Calculated properties

Crystal & Symmetry & System & Functional & Wavenumber of the lowest-lying optical phonon at the Brillouin zone centre (negative if imaginary) [cm^-1] \\
\hline
rhombohedral ordered Sn2.5Ge1.5C & R3m, rhombohedral & P = 4 GPa & r2SCAN & 34.53 \\